Computed values

ZrInSeS in R3m, W substituting for Zr, 1 in 7 | DFT (PBEsol) | unit-cell edge length a 3.544 Å | c-axis length 24.64 Å | average distance from the dopant site to its 6 nearest neighbors 2.539 Å | change in average atomic volume -1.206 %
NbSnS2Se2 in P-3m1, In substituting for Sn, 1 in 4 | rVV10 | substitution energy 0.0 eV
cupric sulfate (CuSO4), point defect v_O⁰ (2-fold site) in a sheet, 24-atom supercell | HSEsol | calculated HOMO-LUMO gap 2.627 eV | total spin moment m_s of the cell 4 Bohr magnetons | largest atomic spin magnetic moment 0.744 Bohr magnetons
RhPt12In3 in P4/mmm, point defect Rh_In⁰ (site 2 of 2), 32-site supercell, all Δμ = 0 relative to the elemental phases | DFT (PBEsol) | energy of formation 1.5 eV
LuSc3Nb4Si4 in I4mm | DFT (PBEsol) | average volume per atom 18 Å^3/atom
Ag4TeSe3S2 in Cm | PET-OMat-S (machine-learned potential) | ΔE_f 0.0 eV atom⁻¹
PtNiCu6 in C2/m | SOGGA (remark: doubtful: it includes the strain energy of another functional's geometry) | ΔE_f 0.0 eV atom⁻¹
Zr4Zn2In5 in P2/m, point defect v_Zr⁰ (13-fold site), 33-site supercell, all Δμ = 0 relative to the elemental phases | DFT (r2SCAN) | energy of formation 2.2 eV
Ga5AsNSb3 in Cm | DFT (r2SCAN) | D(E) averaged from about 0.4 eV below to about 0.4 eV above E_F 0.081 states/eV per atom
Si2CSn in Ama2 | r2SCAN+SOC | calculated electronic band gap 0.0 eV
BaOsF6 in R-3m | DFT (PBEsol) | elastic stiffness constant C11 76.00 GPa | elastic stiffness constant C12 46.77 GPa | elastic stiffness constant C13 39.35 GPa | elastic stiffness constant C33 94.57 GPa | elastic stiffness constant C44 6.38 GPa | largest atomic spin magnetic moment 1.148 Bohr magnetons
cubic FeZrF6, point defect O_F, 16.7% O substitution | DFT (r2SCAN) | D(E) averaged from about 0.4 eV below to about 0.4 eV above E_F 0.000 states/eV per atom | total spin moment m_s of the cell 5 Bohr magnetons | largest atomic spin magnetic moment 4.017 Bohr magnetons